DFT results

α-cristobalite SiO2(101) with 4.9 single silanols per nm², band of the bend of OH bonded to Si (mixed with the Si-O stretch of OH bonded to Si; motion of the slab's own bonds; the 3rd highest in wavenumber of 3 such; one mode per cell) at the reacting site before the step O-Ru(C5H5)(CO)2* + H2O → O-Ru(OH)(CO)2* + CpH (earlier: RuCpEt(CO)2 binds at O-H and loses Et as C2H6), 1.6 nm² cell by r²SCAN+rVV10 => share of the named motion in the band 53 %